Simulation summary

1. KFeS2 (potassium dithioferrate) (space group C2/c, No. 15): r2SCAN net moment 0.0 μB per atom